* CH3OH* dissociation to CH2OH* + H* on C6H6/Mo(321) with 1.2 C6H6 species/nm², surface cell area 1.67 nm²: rev-vdW-DF2 d(C–H) at the transition state for the bond being cleaved 1.47 angstrom, magnitude of the TS imaginary frequency with the slab atoms held fixed 1014 cm-1, net Bader charge of the adsorbate at the transition state -0.39 e, ΔE_ZPE‡ for the forward reaction -0.17 eV